{"compound": "antiperovskite Co4N", "system": "keeping the Mn4N lattice", "method": "PBEsol", "bulk modulus [GPa]": 235}
{"compound": "Pt4GeSi3", "space_group": "Pm, #6", "method": "PET-OMAD-S (machine-learned potential)", "bulk modulus [GPa]": 180}
{"compound": "Ag4TeO5", "space_group": "P-1, #2", "method": "SevenNet-0 (machine-learned potential)", "bulk modulus [GPa]": 44}
{"compound": "NaBeAs", "space_group": "P63/mmc", "method": "SevenNet-l3i5 (machine-learned potential)", "bulk modulus [GPa]": 43}